First-principles data

Q: What does rev-vdW-DF2 give for the band of the Si-O stretch of O bonded to Hf and Si (mixed with the Hf-O stretch of O bonded to Hf and Si; one mode per cell) at the reacting site before the step Hf-O-H* + ZnEt2 → Hf-O-ZnEt* + C2H6 (earlier: HfCl4 binds at O-H and loses Cl as HCl, then H2O replaces the grafted group's Cl with OH, releasing HCl (three times)) on α-cristobalite SiO2(101) surface with 4.9 single silanol groups per nm² (1.6 nm² cell) (remark: not checked against measurements)?
A: The IR band intensity per simulation cell (electric field along the surface normal) is 380 km/mol.

Task: estimate the r²SCAN+rVV10 result for the band of the antisymmetric deformation of CH3 bonded to three Ru (2 modes per cell) at the reacting site after the step SiMe3* → SiMe2* + Me* (earlier: SiMe3(NMe2) dissociates at its bond to NMe2) on bare (0001)-oriented Ru (1.0 nm² cell) (remark: not checked against measurements; the product may have lower forms).
Answer: IR band intensity per simulation cell (electric field along the surface normal) 0.0 km/mol

Task: estimate the GGA-PBEsol result for the band of the rock of GeH3 bonded to Ge (2 modes per cell) at the reacting site after the step Ge2H6(g) → Ge2H5* + H* (at the two atoms of one dimer (bare Si and bare Si)) on Si(001)-2×1 with adsorbed H on all spectator sites (2.4 nm² cell) (remark: not checked against measurements; the product may have lower forms; rough, from few k-points).
Answer: in-plane infrared intensity Ix + Iy per cell 23 km/mol

Q: What does rev-vdW-DF2 give for the band of the bend of CH bonded to two C and two Mo (mixed with the C-C stretch of CH bonded to two C and Mo; C-C stretch of CH bonded to two C and two Mo; the 2nd highest in wavenumber of 7 such; one mode per cell) at the reacting site after the step RuCp2 → Ru(C5H5)* + C5H5* on bare (110)-oriented Mo (1.1 nm² cell) (remark: not checked against measurements; the product may have lower forms)?
A: The IR band intensity per simulation cell (electric field along the surface normal) is 0.0 km/mol.

Q: What does rev-vdW-DF2 give for the band of the skeletal bend at SiH2 bonded to N and O (mixed with the skeletal bend at C bonded to three C and N; rock of CH3 bonded to C; one mode per cell) at the reacting site before the step O-H* + O-SiH2(NHtBu)* → (O)2SiH2* + tBuNH2 (earlier: SiH2(NHtBu)2 binds at O-H and loses NHtBu as tBuNH2) on amorphous InGaZnO4 surface with 6.9 OH groups per nm² (1.2 nm² cell) (remark: not checked against measurements; one small patch, and a learned potential made the glass)?
A: The IR band intensity per simulation cell (electric field along the surface normal) is 1.5 km/mol.

Task: estimate the GGA-PBEsol result for the band of the rock of CH3 bonded to Si (mixed with the antisymmetric Si-C stretch of CH3 bonded to Si; the 3rd highest in wavenumber of 3 such; one mode per cell) at the reacting site after the step N-H* + SiMe3Cl → N-SiMe2Cl* + CH4 on β-Si3N4(0001) with 6.0 NH2 and 6.0 NH per nm² (1.5 nm² cell) (remark: not checked against measurements; the product may have lower forms; rough, from few k-points).
Answer: in-plane infrared intensity Ix + Iy per cell 4.7 km/mol

Task: estimate the GGA-PBEsol result for the band of the Hf-O stretch of O bonded to Hf and Mo (mixed with the Hf-O stretch of OH bonded to three Hf; the lower in wavenumber of 2 such; one mode per cell) at the reacting site after the step O-H* + O-MoO2Cl* → (O)2MoO2* + HCl (earlier: MoO2Cl2 binds at O-H and loses Cl as HCl) on hydroxylated monoclinic HfO2(-111) slab carrying 2.3 bridging and 2.3 terminal OH groups per square nanometer (1.3 nm² cell) (remark: not checked against measurements; other bonds also changed, which the equation doesn't show; the product may have lower forms; less sure, as it couples to atoms that were held).
Answer: IR band intensity per simulation cell (electric field along the surface normal) 0.5 km/mol

Q: What does GGA-PBEsol give for the band of the O-H stretch of OH bonded to two Al (mixed with the O-H stretch of weakly hydrogen-bonded OH bonded to two Al; one mode per cell) at the reacting site before the step O-H* + (O)2MoF4* → (O)3MoF3* + HF (earlier: MoF6 binds at O-H and loses F as HF, then the grafted group loses F as HF to another O-H) on hydroxylated alpha-Al2O3 (0001) carrying 15.3 × 10¹⁴ bridging OH/cm² (1.4 nm² cell) (remark: not checked against measurements; rough, from few k-points)?
A: The in-plane infrared intensity Ix + Iy per cell is 16 km/mol.

Task: estimate the r²SCAN+rVV10 result for the band of the O-H stretch of OH bonded to two Zr (one mode per cell) at the reacting site before the step O-H* + SiMe3(NMe2) → O-SiMe3* + HNMe2 on hydroxylated monoclinic ZrO2(001), with 7.5 bridging OH per nm² (1.1 nm² cell) (remark: not checked against measurements).
Answer: IR band intensity per simulation cell (electric field along the surface normal) 11 km/mol

Task: estimate the r²SCAN+rVV10 result for the band of the C-H stretch of CH bonded to two C and Ir (the higher in wavenumber of 2 such; 4 modes per cell) at the reacting site after the step RuCp2 → Ru(C5H5)* + C5H5* on bare Ir(111) (1.0 nm² cell) (remark: not checked against measurements; the product may have lower forms).
Answer: IR band intensity per simulation cell (electric field along the surface normal) 1.8 km/mol

Q: What does GGA-PBEsol give for the band of the antisymmetric Si-C stretch of CH3 bonded to Si (mixed with the rock of CH3 bonded to Si; 2 modes per cell) at the reacting site after the step Ge-H* + SiMe3(NMe2) → Ge-SiMe3* + HNMe2 on (2×1)-reconstructed Ge(100) surface with each dimer atom capped by a single H (1.3 nm² cell) (remark: not checked against measurements; the product may have lower forms; rough, from few k-points)?
A: The in-plane infrared intensity Ix + Iy per cell is 28 km/mol.

Q: What does rev-vdW-DF2 give for the band of the umbrella of CH3 bonded to C (mixed with the scissor of CH2 bonded to C and Ru; C-C stretch of CH2 bonded to C and Ru; the lower in wavenumber of 2 such; one mode per cell) at the reacting site after the step Ru(dmbd)(CO)3 → Ru(dmbd)(CO)2* + CO* (dmbd = 2,3-dimethylbutadiene) on bare W(110) (1.1 nm² cell) (remark: not checked against measurements; the product may have lower forms)?
A: The IR band intensity per simulation cell (electric field along the surface normal) is 0.1 km/mol.